DFT results

Y₃Au₂CuAl₃ (space group P-62m) | r²SCAN+rVV10 | N(E) within ~0.2 eV of E_F: 0.415 states/eV per atom
BaPdCdGa (space group R3m), +2% uniaxial strain along [0001] | PET-OMAD-S (machine-learned potential) | lowest optical-branch frequency at the BZ center (negative for an imaginary mode): 61.71 cm^-1
CdRhNiSn (space group F-43m) | GGA-PBEsol | cell volume per atom: 16 Å³ per atom
Pd2AuZn3 (space group P4/mmm), at 5 GPa | HSE | calculated energy gap: 0.0 eV